First-principles data

- C_O with added H near the a-SiO2/a-InGaZnO4 interface, d_int = 2.5 Å (in a-InGaZnO4, from interface #2): HISS (remark: one site in one model; the glass itself may hold the carrier; the passivant doesn't stay bonded at the defect; includes a wider rearrangement of the stack; an unsure charge correction; its depth differs with its charge; the same calculation in HSE06 missed its lab check) defect level (+7/+5) above EV of a-InGaZnO4 3.03 eV, defect level (+5/-1) above EV of a-InGaZnO4 3.02 eV
- an O vacancy with added S near the interface of amorphous HfO2 on amorphous InGaZnO4, 0.8 Å into the amorphous InGaZnO4 from interface 1: TASK (remark: one site in one model; a metastable level in HSE06; the glass itself may hold the carrier; the passivant doesn't stay bonded at the defect; includes a wider rearrangement of the stack; an unsure charge correction; the same calculation in HSE06 missed its lab check) defect level (+5/+4) above EV of a-InGaZnO4 0.88 eV
- C_O with added H near the a-Al2O3/a-InGaZnO4 interface, d_int = 0.1 Å (in a-InGaZnO4, from interface #2): HISS (remark: one site in one model; a metastable level in HSE06; the glass itself may hold the carrier; the passivant doesn't stay bonded at the defect; includes a wider rearrangement of the stack; an unsure charge correction; the same calculation in HSE06 missed its lab check) defect level (+7/+5) above EV of a-InGaZnO4 3.32 eV